DFT results

TcC3O3Cl in I-43m by r2SCAN+rVV10 → enthalpy of formation -0.90 eV per atom
RbNaTiBr6 in P312 by r2SCAN+rVV10 → mean Bader basin volume V_Bader of Rb 29.3 Å3, mean Bader basin volume V_Bader of Na 9.4 Å3, mean Bader basin volume V_Bader of Ti 9.2 Å3, mean Bader basin volume V_Bader of Br 41.3 Å3
CaCoLaMg₂ in P4/mmm by DFT (r2SCAN) → enthalpy of formation 0.01 eV per atom
NbCoIrGa in I-4m2 by DFT (r2SCAN) → σ_abs/V for a small spherical nanoparticle in water at λ = 400–700 nm 8.5 μm²/μm³, σ_abs/V for a small spherical nanoparticle in water at λ = 700–1350 nm 2.9 μm²/μm³
Au₂Mg₉Sr in I4₁/amd by DFT (r2SCAN) → gold 5d occupation number per atom 9.8, DOS-weighted average of E − EF over occupied Au 5d states -4.98 eV
O₉Ra₂SrTi₃ in Cmm2 by DFT (r2SCAN) → enthalpy of formation -3.33 eV per atom
Cd₂Na₃O₆Sb in C2/m by DFT (r2SCAN) → bulk-to-shear modulus ratio 1.86, vl 5.32 km/s, shear sound velocity 2.98 km/s, average acoustic velocity 3.31 km/s, ΘD 424 K, minimum lattice contribution to the thermal conductivity 1.2 W/m·K
HfRh₂Sb₂Zr in R3m by DFT (r2SCAN) → mean Bader effective charge QB of Hf 1.72 e, mean Bader effective charge QB of Zr 1.66 e, mean Bader effective charge QB of Rh -1.36 e, mean Bader effective charge QB of Sb -0.33 e
FeNb₆Ni in I4/mmm by DFT (r2SCAN) → mean Bader basin volume V_Bader of Nb 16.6 Å3, mean Bader basin volume V_Bader of Fe 15.3 Å3, mean Bader basin volume V_Bader of Ni 15.7 Å3
Cs2TlCoF6 in Immm by r2SCAN+U → hole effective mass along [001] 0.76 m₀, b-axis hole mass mh,b 1.1 m₀, hole effective mass along the a axis 1.2 m₀
La2CoFeO6 in Fm-3m by r2SCAN+U → enthalpy of formation -2.68 eV per atom
Ba₂O₄Zr in Pbam by DFT (r2SCAN) → mean Bader effective charge QB of Ba 1.53 e, mean Bader effective charge QB of Zr 2.62 e, mean Bader effective charge QB of O -1.42 e
Hf₂Ni₉Zr in P4/mmm by DFT (r2SCAN) → mean Bader basin volume V_Bader of Hf 11.9 Å3, mean Bader basin volume V_Bader of Zr 11.9 Å3, mean Bader basin volume V_Bader of Ni 12.9 Å3
CdS₂Zn in Cm by DFT (r2SCAN) → cadmium 4d occupation number per atom 10, band center ε_4d − E_VBM of occupied Cd states -7.69 eV, zinc 3d occupation number per atom 10, band center ε_3d − E_VBM of occupied Zn states -6.05 eV, sulfur 3p occupation number per atom 5.2, band center ε_3p − E_VBM of occupied S states -2.30 eV
As₅La in P2₁/m by DFT (r2SCAN) → enthalpy of formation -0.59 eV per atom
AlLi₂O₄Tl in I-42m by DFT (r2SCAN) → Vzz(Al) 0.043 ×10²¹ V/m², asymmetry parameter of the electric field gradient at Al 0.00, magnitude of the Al quadrupole coupling constant 0.153 MHz, maximum aluminum nuclear quadrupole resonance (NQR) frequency 0.046 MHz, Vzz(O) 8.61 ×10²¹ V/m², asymmetry parameter of the electric field gradient at O 0.36
AsBrCu in R-3m by r2SCAN+rVV10 → mean Bader basin volume V_Bader of Cu 14.7 Å3, mean Bader basin volume V_Bader of As 23.4 Å3, mean Bader basin volume V_Bader of Br 30.4 Å3
Gd3YFe4O12 in Pm by r2SCAN+U → average electron effective mass 4.90 m₀
Sn₃SrTi in P6₃/mmc by DFT (r2SCAN) → Drude plasma frequency 1.86 eV, rms electron group velocity at EF 2.69 ×10⁵ m/s, product of resistivity and mean free path 42.6 ×10⁻¹⁶ Ω m², minimum plasma energy ħω_p 1.79 eV, highest plasma frequency ωp in any direction 1.89 eV, best-axis ρλ 42.0 ×10⁻¹⁶ Ω m²
CuCm2O4 in I4/mmm by r2SCAN+U → oxygen 2p occupation number per atom 4.9, DOS-weighted average of E − EF over occupied O 2p states -3.27 eV
CMg₂OSc₆ in Fm-3m by DFT (r2SCAN) → λ_dip (reflectance) 480 nm, reflectance at the dip minimum 39 %
C8H8HoNO9 in P-1 by r2SCAN+rVV10 → electron effective mass me* at 17° to [10−1] 2.9 m₀, me* at 6° from b 4.5 m₀, electron effective mass me* at 25° to [101] 5.7 m₀
BiIn₅ in C2/m by DFT (r2SCAN) → D(EF) 0.49 per eV per atom
Au₂Fe in I4/mmm by DFT (r2SCAN) → intensity reflection coefficient at 450 nm 63 %, intensity reflection coefficient at 550 nm 60 %, intensity reflection coefficient at 633 nm 66 %, intensity reflection coefficient at 650 nm 66 %
La2O2Se in P63/mmc by DFT (r2SCAN) → C11 153 GPa, C12 72.1 GPa, C13 63.4 GPa, C33 176 GPa, C44 53.5 GPa
Sb₃Ti₅Zn in P6₃/mcm by DFT (r2SCAN) → titanium 3d occupation number per atom 3.2, DOS-weighted average of E − EF over occupied Ti 3d states -1.69 eV, zinc 3d occupation number per atom 9.9, DOS-weighted average of E − EF over occupied Zn 3d states -7.61 eV, antimony 5s occupation number per atom 1.5, DOS-weighted average of E − EF over occupied Sb 5s states -10.58 eV
Mn₅V₃Zr₄ in Amm2 by DFT (r2SCAN) → Drude plasma frequency 2.00 eV, rms electron group velocity at EF 1.91 ×10⁵ m/s, product of resistivity and mean free path 26.2 ×10⁻¹⁶ Ω m², minimum plasma energy ħω_p 1.76 eV, highest plasma frequency ωp in any direction 2.34 eV, best-axis ρλ 20.4 ×10⁻¹⁶ Ω m²
Au₅Mg₄Y in P4/mmm by DFT (r2SCAN) → Drude plasma frequency 6.73 eV, rms electron group velocity at EF 9.51 ×10⁵ m/s, product of resistivity and mean free path 10.9 ×10⁻¹⁶ Ω m², minimum plasma energy ħω_p 6.23 eV, highest plasma frequency ωp in any direction 6.97 eV, best-axis ρλ 10.1 ×10⁻¹⁶ Ω m²
Hg₂PuRb₂Te₄ in C2/m by hybrid DFT (HSE06) → calculated E_gap 0.00 eV
PrSbTe in P4/nmm by r2SCAN+rVV10 → imaginary part of the dielectric constant due to interband transitions at 0.5 eV 6.8, imaginary part of the dielectric constant due to interband transitions at 0.75 eV 8.4, imaginary part of the dielectric constant due to interband transitions at 1 eV 13, imaginary part of the dielectric constant due to interband transitions at 1.25 eV 14, imaginary part of the dielectric constant due to interband transitions at 1.5 eV 7.3, imaginary part of the dielectric constant due to interband transitions at 2 eV 5.2
Al₂AuPtTi₂ in P-6m2 by DFT (r2SCAN) → NN Au–Al separation 2.54 Å, NN Pt–Al separation 2.54 Å, nearest-neighbour spacing d(Ti–Ti) 2.74 Å
Au₉Ca₃Zn₂ in Immm by DFT (r2SCAN) → real part of the relative permittivity at 633 nm -12, imaginary part of the dielectric function at 633 nm 14